Calculations on La₂O₃ [R-3c, rhombohedral] with DFT-PBEsol yield a formation enthalpy of -3.43 eV per atom. In the lab, La2O3 (A-type, P-3m1) shows a formation enthalpy of -1794 kJ/mol, or -3.719 eV/atom.
With DFT (r2SCAN), we obtain for IrAg₂CuAl₄ [P3m1, trigonal] (-1.6% uniaxial strain along [11-20]) a min. optical phonon freq. at Γ (imag. as negative) of 44.72 1/cm.
Calculations on NaYSSe [R3m, rhombohedral] with TPSS yield an electron band mass of 0.53 m₀.
With hybrid DFT (HSE06), we obtain for MgLi₂SnS₄ [I-42m, tetragonal] a ρ_calc of 2.683 g/cc, an average nearest-neighbor distance ⟨d_NN⟩ of 2.416 Å, a unit-cell edge length a of 5.568 Å, a cell length c of 11.38 Å and an average distance d_avg from Li to the 4 nearest atoms of 2.426 Å.